DFT results

r2SCAN with HSE06 band edges gives the SrVO3–AlAs(001) interface (remark: this method failed its lab check) an electron barrier of 1.43 eV and a hole barrier of 0.56 eV. r2SCAN+rVV10 predicts that the HfC(001)/Sr(111) interface has a work of separation of 1.23 J/m², a work of adhesion (at most twice the metal's surface energy) of 0.86 J/m², a contact angle of 0 degrees and a spacing of 2.67 Å. r2SCAN+rVV10 gives an orthorhombic LaYO3(100)/cubic PbS(110) junction a work of separation of 1.06 J/m², a shortest distance across of 2.30 Å and an interface dipole of -0.57 eV. r2SCAN+rVV10 with HSE06 band edges gives a cubic PbS(110)/C-type Lu2O3(110) heterostructure a valence offset (film less substrate) of 2.39 eV. r²SCAN predicts that the YRh2–Si(110) interface has an interface energy of -0.94 J/m². r2SCAN+rVV10 with HSE06 band edges gives rock-salt GdSb(100)/orthorhombic GeS(100) (remark: this method failed a lab check: a barrier's change between two metals on one substrate; 4f levels left out) an electron barrier of 0.87 eV and a hole barrier of 0.82 eV. r2SCAN with HSE06 band edges gives the RhGe–InP(001) interface (remark: this method failed a lab check: a barrier's change between two contacts on one III–V crystal; this method failed a lab check: a barrier's change between two nitrides or other such compounds on Si or Ge) an electron barrier of 0.45 eV and a hole barrier of 0.89 eV. r2SCAN+rVV10 with HSE06 band edges gives a hexagonal K3Sb(0001)/cubic BAs(111)B heterostructure a valence offset (film less substrate) of -0.31 eV and a conduction offset (film less substrate) of -1.20 eV. r2SCAN+rVV10 predicts that a cubic SiGe(110)/γ-Bi2MoO6(100) junction has a work of separation of 1.71 J/m², a shortest distance across of 1.65 Å and an interface dipole of -0.02 eV. r2SCAN+rVV10 predicts that a cubic ScAl3(111)/hexagonal MoS2(0001) junction has a shortest distance across of 2.63 Å and an interface dipole of -0.39 eV. r2SCAN with HSE06 band edges gives the YSe–3C-SiC(110) interface (remark: this method failed its lab check) an electron barrier of 0.68 eV and a hole barrier of 1.54 eV. r2SCAN+rVV10 gives Fd-3m Ag2MoO4(110) on P21/m HfS3(001) a work of separation of 0.45 J/m², a shortest distance across of 2.49 Å and an interface dipole of 0.89 eV.